When Zn3PbSe4 (space group Pm-3m) is calculated with DFT (LDA) (remark: doubtful: the cell and its end members may not have kept one structure), the energy of mixing from PbSe and ZnSe in the Fm-3m structure is 109.2 meV/atom.